First-principles data

## α-cristobalite SiO$_2$(101) at a hydroxyl coverage of 4.9 nm⁻² (one OH per silanol Si), reaction O-Sn(tBu)(NMe2)2* + H2O → O-Sn(tBu)(NMe2)(OH)* + HNMe2 (co-reactant's ligand exchange; following O-H* + Sn(tBu)(NMe2)3 → O-Sn(tBu)(NMe2)2* + HNMe2; the grafted Sn is bonded to one O of the surface), periodic cell with a 1.63 nm² cross section
transition-state theory on HSE06-D3(BJ)//r2SCAN+rVV10 with a ωB97M-V cluster correction results
remark: r2SCAN+rVV10 missed its lab check on barriers; the products lie above the transition state
log10 of the rate constant (s⁻¹) for reaction from the adsorbed state at 400 °C: 9.5

## transition state in the aqueous cleavage of the Zr-O bond of Zr(OSiH3)2(OH)-OSiH3 (a cluster model of a silicate of Zr) by acid hydrolysis with H3O⁺, 3 further explicit waters, etchant at 1 mol/L, hydrolysis; at this point: Zr-O breaks
B3LYP-D4/C-PCM results
Zr–O(leaving group) distance: 3.037 Å
imaginary frequency magnitude: 92 cm⁻¹

## single rhodium adatom at a close-packed step of Au(100)
transition-state theory on RPBE with r2SCAN+rVV10's prefactor results
remark: the same calculation in r2SCAN+rVV10 missed its lab check on barriers; the adatom is metastable, as it's lower once it enters or rearranges the surface; functionals disagree on its spin; the prefactor is assumed, and may be tenfold off
exchange-mediated step-descent rate per path, 25 °C: 5.8e+07 s⁻¹
exchange-mediated step-descent rate per path, 100 °C: 5.4e+08 s⁻¹
exchange-mediated step-descent rate per path, 250 °C: 7e+09 s⁻¹
exchange-mediated step-descent rate per path, 400 °C: 2.9e+10 s⁻¹

## trigonal ditungsten carbide (P$\bar{3}$1m, no. 162), vacancy-assisted Os migration, replacing tungsten, with a tungsten-site vacancy as its partner
RPBE on r2SCAN geometries results
remark: not checked against measurements; activation energies built on it missed their lab check
activation energy for migration in the [001] direction: 2.88 eV
upper bound on the 3D migration barrier: 3.08 eV
E$_{saddle}$,max (solute hops) − E$_{min}$ (solute–vacancy pair): 2.54 eV

## perovskite BaTiO$_3$ with 3 Ba replaced by Nd and 3 Ti by Al in a supercell of 8 formula units, single quasirandom supercell, lattice fixed at its zero-stress parameters, P1 symmetry, a ≤ b ≤ c in pseudocubic notation, single-domain state at 0 K
LDA results
remark: the same calculation in r2SCAN+rVV10 missed its lab check; the cell is polar, so this may be a frozen ferroelectric's response
large-signal ε$_r$ (E ∥ b, ±1 MV/cm): 107
P$_{ind}$ along b (E = 1 MV/cm, stiffer sense): 9.32 μC/cm2
energy storage density at 1 MV/cm along b, in the stiffer direction: 4.03 J/cm³
induced polarization along b at 1 MV/cm for the field polarity with the larger response: 9.49 μC/cm2
energy storage density at 1 MV/cm along b, in the softer direction: 4.25 J/cm³

## gaseous SiClBr, name: bromochlorosilylene
binary-encounter-Bethe (BEB) theory on G0W0 levels//ωB97X-D3(BJ) results
remark: this method missed its lab check
total electron ionization (EI) cross-section maximum: 11.2 Å²

## trigonal lithium niobate, $\mathrm{Sr_{Nb}}$ center, using elemental reference phases for the atomic chemical potentials
rev-vdW-DF2 with HSE06 band edges results
remark: not converged with the cell's size; not checked against measurements
E$_{form}$ (E$_F$ at midgap): 4.95 eV
lowest-formation-energy charge state at midgap: -3 e

## freestanding graphene, one impact of a neutral 25 eV Cl atom, target at 0 K, bombarded at normal incidence, line of incidence 1.10 and 1.11 Å from two C atoms in the top surface plane, depth zero at the highest host atom, negative on the vacuum side
r2SCAN molecular dynamics results
remark: one trajectory, not a mean
projectile nearest-neighbour distance after 0.8 fs: 3.44 Å
projectile nearest-neighbour distance after 6 fs: 2.85 Å
projectile nearest-neighbour distance after 11.3 fs: 2.29 Å
projectile nearest-neighbour distance after 17.7 fs: 1.77 Å
projectile nearest-neighbour distance after 23.3 fs: 1.53 Å
projectile nearest-neighbour distance after 26.9 fs: 1.52 Å

## cubic rhodium (Fm$\bar{3}$m, no. 225), cleavage along a (111) plane decorated with H interstitials, 31.98 H atoms/nm² (2 per primitive in-plane cell), charge-neutral supercell, cleaved between atomic layers 2.19 Å apart
r2SCAN+rVV10 on r2SCAN geometries results
remark: not checked against measurements; the guests' form in the crystal is probably only metastable
change in unrelaxed cleavage energy per H atom with respect to the pristine crystal: -0.37 eV
maximum traction under rigid separation (estimated at the r2SCAN peak-traction opening): 24.0 GPa
peak traction change Δσ$_{max}$/σ$_{max}$,0 relative to the pure crystal (estimated at the r²SCAN peak opening): -34.9 %

## 3C-SiC (F-43m) with O on 6.25% of the Si sites (3.0×10²¹ cm⁻³), periodic array of neutral dopants, at the undoped r2SCAN lattice, site symmetry mm2, no spin-orbit coupling
TASK on r2SCAN geometries results
remark: not checked against measurements
calculated VBM-referenced mean energy of the in-gap impurity band (IB) for minority spin: 1.87 eV
calculated bottom of the in-gap minority-spin impurity band, measured from the valence band maximum: 1.56 eV
calculated top of the minority-spin in-gap impurity band relative to the VBM: 2.06 eV
occupied fraction of the minority-spin impurity band in the gap: 0.0 %
dopant (O) contribution to the spin-minority defect band in the gap: 9 %
degree of localisation of the minority-spin in-gap impurity band on the atoms neighbouring O: 46 %

## FeAl (Pm-3m), in tension along [100], other stresses relaxed
r2SCAN results
remark: a lower, probably false magnetic state was set aside; run without spin, though a magnetic state lies lower at the highest stress
d(Fe–Fe) (most elongated Fe–Fe bond, tensile strain ε = 0%): 2.840 Å
d(Fe–Fe) (most elongated Fe–Fe bond, tensile strain ε = 1%): 2.868 Å
d(Fe–Fe) (most elongated Fe–Fe bond, tensile strain ε = 2.5%): 2.911 Å
d(Fe–Fe) (most elongated Fe–Fe bond, tensile strain ε = 5%): 2.982 Å

## bare C54-TiSi2(001), C atom (bonded to H and 2 C, and to Ti of the surface) of intact adsorbed RuCp2, coverage 0.64 per nm²
r2SCAN on r2SCAN+rVV10 geometries results
remark: the thin slab distorts; the surface is metastable, as it has a lower form; partly dissociated, with a bond stretched by over 18%; a bond of the surface opens
ground-state Bader charge of C: -0.31 e
Bader charge on C in the core-hole state, including the charge of the hole: -1.32 e
gain in QTAIM electron population of the adsorbate due to the core hole (exaggerates the charge transfer): 0.65

## outward F diffusion at ScSi(010) (Sc-terminated), axes c < a < b, the most weakly bound atom of an adsorbed layer of 10.3 F atoms/nm² (6 per cell), with the others left on the surface, from its most stable site up to 2.15 Å deep to that on the surface
r2SCAN+rVV10 on rescaled rev-vdW-DF2 geometries results
remark: not checked against measurements; metastable, as a structure with another adatom moved lies lower; the saddle leads to a state with another adatom moved; not the effective barrier, as the route passes a lower minimum that would trap the atom
saddle-point energy relative to the initial site, ZPE not included: 0.15 eV

## free-standing (001) slab of monoclinic (P21/c) HfO$_2$ with 6 cation layers, 2×1 in-plane supercell, bare slab, 1 Mg replacing Hf plus 1 O vacancy in a 53 Å² cell, dopants in the topmost cation layer
one-shot HSE06 on r2SCAN+rVV10 orbitals and geometries results
remark: the same calculation in r2SCAN+rVV10 missed its lab check
ΔE$_{seg}$ from the slab center, negative if favorable: -1.967 eV per Mg

## bare hexagonal La$_2$O$_3$(0001), ordered monolayer of the carboxylic acid C7H6O2 (R-COOH → RCOO* + H*, R = phenyl, H* on a surface anion), packing density 2.99 molecules/nm², 2 per supercell
BEEF-vdW on rev-vdW-DF2 geometries results
remark: this kind of calculation missed its lab check; such changes were mostly too negative; includes a rearrangement of the surface
surface-dipole contribution to the work function change on coating (vacuum-level step, no band bending): -0.89 eV

## reaction Ru(cod)(CO)3* → Ru(CO)3* + cod* on Ru(0001) precovered with 7.5 O per nm², 1.59 nm² cell, cod: 1,5-cyclooctadiene
harmonic transition-state theory on rev-vdW-DF2 results
remark: this method missed its lab check on clean surfaces' barriers; a ligand is bound by another atom than usual; the barrier may be far too high, as the path may not begin at the reactant's lowest pose; only an estimate, as no saddle converged; may be too fast, as any rise to the separated fragments isn't counted
lg(k$_{fwd}$/s⁻¹) at 200 °C: -5.1
lg(k$_{fwd}$/s⁻¹) at 300 °C: -1.1
lg(k$_{fwd}$/s⁻¹) at 400 °C: 1.7